Computed values

formula  symmetry  system  functional  remark  result
zincblende gallium monoarsenide  -  molybdenum at an interstitial site (Moᵢ), neutral charge state, defect density 1×10²⁰ cm⁻³  PBEsol (partly with r²SCAN force constants) + T-matrix and Boltzmann transport  the same calculation in r2SCAN missed its lab check; from a small supercell, whose images affect the defect strongly; the force constants are rough  phonon thermal conductivity at 300 K including only the defect's force-constant perturbation and not its mass 19.1 W/m·K
c-elemental silicon  -  substitutional lead impurity (PbSi), charge-neutral  r²SCAN + T-matrix and Boltzmann transport  this method missed its lab check  300 K lattice thermal conductivity at a defect density of 1E17 cm-3 162 W/m·K; 300 K lattice thermal conductivity at a defect density of 1E18 cm-3 152 W/m·K; lattice thermal conductivity (LTC) with 1 × 10^19 defects/cm^3 at T = 300 K 120 W/m·K; lattice thermal conductivity (LTC) with 1 × 10^20 defects/cm^3 at T = 300 K 59.2 W/m·K
β-trisilicon tetranitride  P6₃/m, #176  substitutional antimony on the silicon site (SbSi), direction-averaged, q = +1, n_def = 1e20 cm⁻³, carrier-phonon scattering not included  HSE06 (partly with r²SCAN force constants) + T-matrix and Boltzmann transport  the same calculation in r2SCAN missed its lab check on dopants that give free carriers; the defect's scattering is probably a little low; may not be converged in the phonon mesh; this method makes the pure crystal's conductivity far too high  κL (300 K, defect IFC perturbation only) 136 W/m·K
diamond-cubic Ge  Fd-3m  Ti on Ge's site, neutral, 1e20 defects/cm³  HSE06 (partly with r²SCAN force constants) + T-matrix and Boltzmann transport  the same calculation in r2SCAN missed its lab check; from a small supercell, whose images affect the defect strongly  κph at 300 K for a 20 nm phonon-boundary scattering length 6.78 W/m·K; κph at 300 K for a 100 nm phonon-boundary scattering length 12.6 W/m·K; κph at 300 K for a 1000 nm phonon-boundary scattering length 20.4 W/m·K